DFT results

* Ta2Pt9Ag (P4/mmm): r2SCAN meta-GGA interband ε2 (0.5 eV) 24, interband ε2 (0.75 eV) 23, interband ε2 (1 eV) 33, interband ε2 (1.25 eV) 47, interband ε2 (1.5 eV) 43, interband ε2 (2 eV) 35
* C12H4B2Br2Cl4 (C2/c): r2SCAN+rVV10 gap slope with pressure -80.7 meV/GPa, calculated gap slope with log volume 0.98 eV, calculated least direct gap slope with log volume 0.98 eV, hydrostatic bulk modulus 12.2 GPa
* Na2UO2(BO3) (Cmcm): r2SCAN+U shifted to the HSE06 gap refractive index at long wavelengths 1.75, electronic permittivity 3.06, refractive index at 589 nm 1.77, birefringence at long wavelengths 0.123, birefringence at 589 nm 0.124, Abbe number 46
* EuMoH5 (P21/m): r2SCAN meta-GGA net moment 1.00 μB per atom